Calculated properties

## Pb2Zn3S3Se2 (R3m), lattice parameters set to Hg2Zn3S3Se2 values
PET-MAD-S 1.6 (machine-learned potential) results
min. optical phonon freq. at Γ (imag. as negative): -47.57 1/cm

## Cd2HfO4 (cadmium hafnium oxide) (C2/m), biaxially strained by +2.25% in the (001) plane, cell otherwise fixed
DFT-PBEsol results
min. optical phonon freq. at Γ (imag. as negative): 52.14 1/cm

## PtPd2Al (P4/mmm), on the lattice of PtPd2In
DFT-PBEsol results
min. optical phonon freq. at Γ (imag. as negative): 81.33 1/cm

## K4H2ClBr (P2/m), at 6 GPa
DFT-r2SCAN results
min. optical phonon freq. at Γ (imag. as negative): 45.71 1/cm

## Cd6SeTe5 (P-4m2)
Stillinger-Weber (force field) results
min. optical phonon freq. at Γ (imag. as negative): 34.85 1/cm

## Ca-Y-Cu-Al compound CaYCuAl (F-43m), lattice parameters set to CaYCuGa values
DFT-r2SCAN results
min. optical phonon freq. at Γ (imag. as negative): 77.58 1/cm

## cubic BP, +2% axial strain in the [110] direction
DFT-PBEsol results
min. optical phonon freq. at Γ (imag. as negative): 785.5 1/cm
average high-frequency dielectric constant: 9.359
orientationally averaged refractive index in the long-wavelength limit: 3.059
expt.: unstrained BP (F-43m): electronic permittivity 7.8 (300 K), refractive index 3.25 (at 589 nm)

## Sr2AuO2Cl (R-3m), on the lattice of Sr2AuO2Br
DFT-PBEsol results
min. optical phonon freq. at Γ (imag. as negative): 48.24 1/cm
average high-frequency dielectric constant: 3.745
orientationally averaged refractive index in the long-wavelength limit: 1.935
optical anisotropy Δn (n_e − n_o): -0.030

## Mo2N (molybdenum nitride) (R-3m)
DFT-HSE06 results
min. optical phonon freq. at Γ (imag. as negative): 133.0 1/cm

## BSeF (R3m)
DFT (LDA) results
min. optical phonon freq. at Γ (imag. as negative): 200.4 1/cm

## L12 TiNi3
MEAM (force field) results
min. optical phonon freq. at Γ (imag. as negative): 199.5 1/cm

## Rh-Cu-In-Sn compound Rh3Cu6InSn2 (C2/m), applied [010]–[100] shear of +4.5%
DFT-r2SCAN results
min. optical phonon freq. at Γ (imag. as negative): 70.02 1/cm

## GaAl2N3 (gallium aluminum nitride) (I4/mmm)
PET-MAD-S 1.6 (machine-learned potential) results
min. optical phonon freq. at Γ (imag. as negative): 206.4 1/cm
average lattice thermal conductivity at 300 K: 21.24 W/(m K)
in-plane (⊥ c) lattice thermal conductivity at 300 K: 22.86 W/(m K)
c-axis lattice thermal conductivity at 300 K: 18.00 W/(m K)
average lattice thermal conductivity of the isotopically pure crystal at 300 K: 21.37 W/(m K)

## α-hexacelsian (BaAl2Si2O8)
MACE-MPA-0 (machine-learned potential) results
min. optical phonon freq. at Γ (imag. as negative): 74.76 1/cm

## Be2Mg2STe3 (Pmm2)
PET-MAD-S 1.6 (machine-learned potential) results
min. optical phonon freq. at Γ (imag. as negative): 44.69 1/cm

## ordered Sn0.25Si0.75 (Pmmn), under biaxial strain of -0.75% in the (010) plane
PET-OMat-S (machine-learned potential) results
min. optical phonon freq. at Γ (imag. as negative): 73.21 1/cm

## Hf2TiSiO8 (I-4m2), P = 9 GPa
DFT-r2SCAN results
min. optical phonon freq. at Γ (imag. as negative): 72.44 1/cm
average lattice thermal conductivity at 300 K: 5.403 W/(m K)
in-plane (⊥ c) lattice thermal conductivity at 300 K: 5.473 W/(m K)
c-axis lattice thermal conductivity at 300 K: 5.262 W/(m K)
average lattice thermal conductivity of the isotopically pure crystal at 300 K: 5.415 W/(m K)

## Ti3VC2N2 (P4mm)
DFT-PBEsol results
min. optical phonon freq. at Γ (imag. as negative): 195.0 1/cm
electron mean free path (EMFP) at 300 K: 3.212 nm

## YCuTe2 (yttrium copper telluride) (P3m1)
DFT-PBEsol results
min. optical phonon freq. at Γ (imag. as negative): 70.92 1/cm

## HfTi2GeO8 (Cmm2)
r2SCAN+D3(BJ) results
min. optical phonon freq. at Γ (imag. as negative): -95.18 1/cm
average high-frequency dielectric constant: 5.573
orientationally averaged refractive index in the long-wavelength limit: 2.361

## LiRu2B2 (P4/mbm)
DFT-PBEsol results
min. optical phonon freq. at Γ (imag. as negative): 137.6 1/cm
ab-plane electron-phonon resistivity at 300 K: 35.42 uOhm cm
phonon-limited resistivity along the c axis at 300 K: 44.84 uOhm cm
λ: 0.484
electron mean free path (EMFP) at 300 K: 4.603 nm

## Fr2BaCl4 (francium barium chloride) (I4/mmm)
DFT-r2SCAN results
min. optical phonon freq. at Γ (imag. as negative): -31.93 1/cm
average high-frequency dielectric constant: 2.360
orientationally averaged refractive index in the long-wavelength limit: 1.536
optical anisotropy Δn (n_e − n_o): 0.023